Calculated properties

At the r2SCAN level, Ta3MoZn8 in P3m1 shows a real part of the relative permittivity at 633 nm of -0.41 and an imaginary relative permittivity (2nk) at 633 nm of 22.
At the r2SCAN level, La2PdIn3 in Pmm2 shows a real part of the relative permittivity at 633 nm of -0.08 and an imaginary relative permittivity (2nk) at 633 nm of 17.